Simulation summary

Q: What does hybrid DFT (HSE06) give for C18H20N2O14S2 (space group P-1)?
A: The theoretical electronic band gap is 2.34 eV.

Q: What does DFT (r2SCAN) give for BaPdCu5P2 (space group P4/mmm) (remark: metallic, and in good metals electrons carry most of the heat)?
A: The bulk/shear modulus ratio is 3.12, the P-wave velocity VP is 4.04 km s⁻¹, the transverse speed of sound is 1.92 km s⁻¹, the average acoustic velocity is 2.16 km s⁻¹, the θD is 252 K and the κph,min is 0.67 W/(m K).

Task: estimate the r²SCAN+rVV10 result for BaSr2Al2As4 (space group C2/m).
Answer: valence-band separation Ev1 − Ev2 0.40 eV

Task: estimate the r²SCAN+rVV10 result for UI3Cl (space group C2/m).
Answer: minimum U–Cl interatomic distance 2.49 Å and minimum U–I interatomic distance 3.05 Å

Task: estimate the r²SCAN+U+rVV10 result for C4H6CoO6 (space group P21/c).
Answer: largest sphere-integrated spin magnetic moment 2.61 μ_B, mean spin splitting ⟨ΔEs⟩ of the filled bands (topmost 1 eV) 0.019 eV, avg. spin splitting (CBM to CBM + 1 eV) 0.004 eV and total energy of the lowest non-AM ordering minus that of the lowest AM ordering -0.1 meV per magnetic atom

Task: estimate the DFT (r2SCAN) result for Mg3Ni8Sn (space group R3m).
Answer: free-carrier plasma frequency 3.90 eV, RMS Fermi velocity 2.94 ×10⁵ m/s, product of resistivity and mean free path 9.85 ×10⁻¹⁶ Ω m², lowest Drude plasma frequency 3.85 eV, plasma frequency along the direction where it is highest 3.92 eV and figure of merit ρλ along the optimal transport axis 9.77 ×10⁻¹⁶ Ω m²

Task: estimate the DFT (r2SCAN) result for LaNiPdGe2 (space group I-4m2).
Answer: formation energy -0.76 eV per atom

Q: What does r²SCAN+rVV10 give for NbOCl3 (space group P42/mnm)?
A: The in-plane electron effective mass m*ab is 11 m₀ and the electron m* (∥ c) is 0.45 m₀.

Q: What does DFT (r2SCAN) give for Mg3RuO6 (space group R-3)?
A: The formation energy is -2.12 eV per atom.

Task: estimate the DFT (r2SCAN) result for ZnCrSnS4 (space group Imma).
Answer: m(Cr) 2.80 μ_B and m(Sn) -0.07 μ_B

Q: What does DFT (r2SCAN) give for Y3Sn7 (space group Cmmm)?
A: The real part ε1 of the complex permittivity for 633 nm light is -8.7 and the dielectric loss factor ε″ at 633 nm wavelength is 25.

Task: estimate the DFT (r2SCAN) result for SrPdZnSb2 (space group P4/nmm).
Answer: average imaginary part of the interband relative permittivity (800–2500 nm) 14

Q: What does r²SCAN shifted to the HSE06 gap + spin-orbit coupling give for K2InBiO (space group P21/m)?
A: The real part of the refractive index for E ∥ b at 589 nm is 2.29, the refractive index at 11° from [001] at a wavelength of 589 nm is 2.61 and the refractive index n at 34° from [100] (λ = 589 nm) is 3.12.

Q: What does r²SCAN+U+rVV10 give for InTi2I6 (space group C2)?
A: The formation energy is -0.82 eV per atom.

Q: What does DFT (r2SCAN) give for SrRh3Ge2 (space group Imma)?
A: The reflectance at 450 nm is 46 %, the reflectance at 550 nm is 57 %, the reflectance at 633 nm is 56 % and the reflectance at 650 nm is 56 %.

Task: estimate the r²SCAN+rVV10 result for Tl3Sc3US8 (space group R-3m).
Answer: VB1–VB2 splitting in the spin channel of the VBM 0.01 eV

Task: estimate the r²SCAN+rVV10 shifted to the HSE06 gap result for PrHBr2 (space group R3m).
Answer: index of refraction at 589 nm for light polarized perpendicular to the c-axis 2.17 and RI at 589 nm (along c) 2.06

Task: estimate the DFT (r2SCAN) result for Ba2Sn3 (space group Cmce).
Answer: stiffness coefficient c11 45.0 GPa, stiffness coefficient c12 23.4 GPa, stiffness coefficient c13 26.7 GPa, stiffness coefficient c22 58.6 GPa, stiffness coefficient c23 25.1 GPa and stiffness coefficient c33 54.4 GPa

Task: estimate the r²SCAN+rVV10 result for CH3O3PPb (space group R-3).
Answer: in-plane electron effective mass m*ab 1.4 m₀ and electron m* (∥ c) 1.9 m₀

Q: What does r²SCAN+U give for Ba2TmMoO6 (space group I4/mmm)?
A: The effective mass of holes in the a–b plane is 3.1 m₀ and the hole mass parallel to the c-axis is 11 m₀.

Q: What does DFT (r2SCAN) give for LaNb2O6 (space group C2/m)?
A: The average net Bader charge per La atom is 2.27 e, the average net Bader charge per Nb atom is 2.67 e and the average net Bader charge per O atom is -1.27 e.

Q: What does DFT (r2SCAN) give for Rh5Pt3 (space group Cmmm)?
A: The electronic DOS at the Fermi energy is 1.50 per eV per atom.

Q: What does DFT (r2SCAN) give for V2MnPd9 (space group P4/mmm)?
A: The logarithmic volume derivative of the magnetic moment is 0.98 and the modulus of hydrostatic compression is 174 GPa.

Task: estimate the DFT (r2SCAN) result for Ti4Ru5In (space group P4/mmm).
Answer: minimum Ti–Ru interatomic distance 2.58 Å and minimum Ru–In interatomic distance 2.81 Å